First-principles data

Within TASK, an O vacancy with added S near the interface of amorphous SiO2 on amorphous InGaZnO4 (model 2) (2.3 Å into the amorphous InGaZnO4 from interface 1) (remark: one site in one model; the glass itself may hold the carrier; includes a wider rearrangement of the stack; the same calculation in HSE06 missed its lab check) is found to have a thermodynamic transition level ε(+2/0) relative to the valence band maximum of amorphous InGaZnO4 of 0.65 eV.
Within HISS, V_O with added H near the a-Al2O3/a-InGaZnO4 interface (1.2 Å into the a-Al2O3 from interface 1) (remark: one site in one model; one charge is only metastable; the passivant doesn't stay bonded at the defect; includes a wider rearrangement of the stack; the same calculation in HSE06 missed its lab check) is found to have a thermodynamic transition level ε(+3/+2) relative to the valence band maximum of amorphous InGaZnO4 of 4.97 eV.